[r2SCAN+rVV10] Bi2NiS5 (space group R-3m): net magnetic moment = 0.00 μB per atom
[r2SCAN] ZrNiCu2 (space group Cmcm): formation energy = -0.20 eV per atom
[r2SCAN] BaAu3GaS4 (space group I4_1/acd): volume = 26.4 Å³ per atom
[r2SCAN] Ta2Mn3Al(21-31) surface (space group R-3m): surface energy = 2.57 J/m²